Simulation summary

| formula | space group | system | method | average nearest-neighbor distance ⟨dNN⟩ [Å] | average nearest-neighbor distance at the 6-coordinate Rb site [Å] |
|---|---|---|---|---|---|
| PdRb2F3Cl | #38 | on the lattice of K2PdF3Cl | DFT (r2SCAN) | 2.222 | 2.750 |